- InSnO3 (indium tin oxide) (space group #162): SevenNet-l3i5 (machine-learned potential) enthalpy of formation -1.39 eV atom⁻¹
- BiI (bismuth iodide) (space group #216): PET-OMat-S (machine-learned potential) (remark: doubtful: it includes the strain energy of another functional's geometry) enthalpy of formation 0.50 eV atom⁻¹; vs experiment: BiI (C2/m): formation enthalpy -13.33 kcal/mol, or -0.289 eV/atom (298 K)
- Ba2MnO3 (barium manganese oxide) (space group #164): GGA-PBEsol enthalpy of formation -1.96 eV atom⁻¹
- LiMgLa2Rh2Si4 (space group C222): GGA-PBEsol enthalpy of formation -0.75 eV atom⁻¹